Calculated properties

| compound | system | method | remark | result |
|---|---|---|---|---|
| surface reaction SiHN(C(CH3)(NCH3))(CH3)(ads) → SiN(C(CH3)(NCH3))(CH3)(ads) + H(ads) on CoSi(100) (Co/Si termination) | - | r2SCAN+rVV10//rev-vdW-DF2 | not checked against measurements; the slab's lower magnetic state isn't used | reaction energy (each species adsorbed separately) 0.33 eV |
| cyclo[C(CH)CHCHCHCH]* + O* → cyclo[C(C)CHCHCHCH]* + OH* on Ru(0001) | - | RPBE//rev-vdW-DF2 | not checked against measurements | reaction energy (each species adsorbed separately) 0.44 eV |
| amorphous HfO2 with 6.7 OH/nm² | reaction [C4H4N]* + HfCp(NMe2)3 → NMe2* + [C4H4N]Hf(C5H5)(NMe2)2 (HfCp(NMe2)3 = (cyclopentadienyl)tris(dimethylamido)hafnium) at a full inhibitor layer of pyrrole (bound by pyrrole + OH* → C4H4N* + H2O; 3.3 per nm²), less one molecule per cell,, 1.19 nm² supercell | r2SCAN+rVV10 | not checked against measurements; one patch of a glass that a learned potential made | reaction energy (from the separated reactants to the adsorbed products) -1.20 eV; reaction energy (from the separated reactants to the separated products) -0.05 eV |
| a-WO3 with 4.1 OH/nm² (W native oxide model) | reaction O-H* + Hf(NMe2)4 → O-Hf(NMe2)3* + HNMe2 (Hf(NMe2)4 = tetrakis(dimethylamido)hafnium) at a full inhibitor layer of acetic acid (bound by AcOH + OH* → C2H3O2* + H2O; 3.4 per nm²), less one molecule per cell,, 1.46 nm² supercell | optB88-vdW//r2SCAN+rVV10 | not checked against measurements; may be too low, as electrons probably enter the slab's coarsely sampled conduction band; one patch of a glass that a learned potential made | reaction energy (from the separated reactants to the adsorbed products) -2.00 eV |